1. CoCuO3(11-20) in R-3, d_slab = 7.2 Å: GGA-PBEsol total magnetic moment per atom 0.2 μB per atom
2. Rb2CrCl4(001) in I4/mmm, d_slab = 7.9 Å: vdW-DF-cx total magnetic moment per atom 0.6 μB per atom
3. Fe2CuGa3 in P4/mmm: GGA-PBEsol total magnetic moment per atom 0.1 μB per atom
4. NiVO4(110) in C2/c, d_slab = 9.0 Å: BLYP total magnetic moment per atom 0.3 μB per atom
5. W2CoNi(010) in C2/m, d_slab = 6.9 Å: HSE total magnetic moment per atom 0.5 μB per atom
6. La3CrAl3Ge2 in P-62m: GGA-PBEsol total magnetic moment per atom 0.3 μB per atom
7. MgSc2MnO6(11-20) in R-3, d_slab = 5.3 Å: r2SCAN+rVV10 total magnetic moment per atom 0.3 μB per atom
8. Mg2MnI6 in P-31m, sheet, 1 layer: rVV10 total magnetic moment per atom 0.6 μB per atom
9. Sc2IrCo in Fm-3m, (110) surface, 8.9 Å film: HSE total magnetic moment per atom 0.2 μB per atom
10. VTe4 in P4/nbm: DFT-LDA total magnetic moment per atom 0.2 μB per atom
11. UCoP2 in P4/nmm: DFT-LDA total magnetic moment per atom 0.3 μB per atom
12. KMnF3(001) in P21/m, d_slab = 8.8 Å: HSEsol (remark: not the ground state) total magnetic moment per atom 1.0 μB per atom
13. VAl5 in P6322, (10-10) surface, 12.6 Å film: r²SCAN (remark: doubtful) total magnetic moment per atom 0.2 μB per atom
14. WCo3Al2(110) in P4/mmm, d_slab = 3.9 Å: PBEsol+SOC total magnetic moment per atom 0.3 μB per atom
15. Nb2Mn3Al in P63/mmc: r²SCAN total magnetic moment per atom 0.5 μB per atom
16. MoInO4 in Cmmm, (010) surface, 13.6 Å film: HSE total magnetic moment per atom 0.2 μB per atom